Computed values

According to DFT-LDA, NbW2Si6 (C2/m) has a N(E) within ~0.2 eV of EF of 0.274 states/eV per atom. At the BLYP level, the bcc metallic lithium(110) surface (9.7 Å film) shows a N(E) within ~0.2 eV of EF of 0.521 states/eV per atom.